formula; system; method; remark; lower bound on log10(r_uptake on Mo(110) / r_uptake on SiO2) at 250 °C; upper limit of the common logarithm of the uptake rate on Mo(110) divided by that on SiO2, 250 °C
bare Mo(110) as against amorphous SiO2 with 4.1 × 10¹⁴ OH/cm²; "initial uptake of triethylaluminium after the inhibitor (dimethylamino)trimethylsilane (100 Pa; a full layer wherever it stays), precursor at 10 Pa"; transition-state theory on rev-vdW-DF2//r2SCAN+rVV10 (no better than guessing on published processes); "this method missed its lab check on sticking probabilities; first steps on ideal surfaces, not a film's selectivity; one patch of a glass that a learned potential made; the limits are for a further step that takes 1 s or no time; the slab has a lower form; this approach missed its lab check on selectivity; uptake on Mo(110) may be too high; uptake on SiO2 may be too high"; 18.3; 19.3